- Mo4Y2O15 (space group P21/c), niobium on the molybdenum site, 4e site (0.12, 0.1, 0.16): r²SCAN with HSE06 band edges zero phonon line (electron capture at charge 0) 3.24 eV, relaxation energy (electron capture at charge 0) 1.29 eV, mean phonon energy (electron capture at charge 0) 61 meV, lower bound on the Huang Rhys factor (electron capture at charge 0) 21.1, classical barrier to nonradiative capture (electron capture at charge 0) 0.73 eV, emission peak if radiative (electron capture at charge 0) 1.95 eV
- Pd3NiSi4 (space group P21/m), (012) surface plane, terminated by 4 Si, with NiPd3 beneath: DFT (r2SCAN) work function 4.80 eV
- Al2CS (space group P-4m2), silicon on the aluminum site, at the allowed chemical potentials that minimize its formation energy: r²SCAN with HSE06 band edges formation energy with Fermi level at valence band top (charge +1) -0.54 eV, formation energy with Fermi level at valence band top (charge 0) 0.61 eV
- digallium pentatelluride (Ga2Te5) (space group I4/m): r²SCAN+rVV10 with HSE06 band edges p type limit above valence band 0.18 eV, n type limit below conduction band 0.37 eV